Computed values

Rb3Mg2BrCl6 (P4/mmm); HSE06 hybrid DFT; calculated energy band gap: 5.2 eV